DFT results

At the DFT (PBEsol) level, a neutral titanium antisite on the chromium site in TiCr2O4 (#15) (28-atom supercell) shows a cell spin magnetic moment of 4.074 μB and a largest atomic spin magnetic moment of 2.848 μB. According to EV93, a (0001) slab of Rh (approximately 13 Å thick) has a DOS near E_F (about ±0.2 eV) of 1.756 states/eV per atom. According to DFT (PBEsol), the (100) surface of ScPdCu (Cmcm) (4.2 Å film) has a DOS near E_F (about ±0.2 eV) of 0.731 states/eV per atom. According to vdW-DF3-opt2, the (101) surface of CaZn4Al2 (I4/mmm) (12.3 Å film) has a work function φ of 4.56 eV. According to hybrid DFT (HSE06), phosphorus-site sulfur (site 2 of 2) in Ga2NP (#1) (1-in-8 replacement) has a theoretical largest energy gap near the Fermi level of 1.120 eV and a theoretical HOMO-LUMO gap of 0.000 eV. At the DFT (PBEsol) level, CeYbSe3(110) (#63) (slab thickness = 15.2 Å) shows an average nearest-neighbour interatomic distance of 2.777 Å, a height difference between the highest and lowest nuclei in the film of 14.07 Å and a minimum interatomic distance of 2.725 Å. According to PET-OMat-S (machine-learned potential), NiRuGeSi(100) (#4) (slab thickness = 13.9 Å) has a γ_surf of 1.75 J m⁻². At the DFT (r2SCAN) level, a neutral vacant zirconium site (11-fold site) in PtZr6Ge2 (#157) (27 atoms per supercell, pure elements as reference) shows an energy of formation of 3.32 eV.